Experiment gives V3Sn (Pm-3n) a formation enthalpy of -66.9 kJ/mol (cubic, 298 K). With r2SCAN, we obtain for A15 V3Sn in Pm-3n a ΔHf of -0.11 eV atom⁻¹.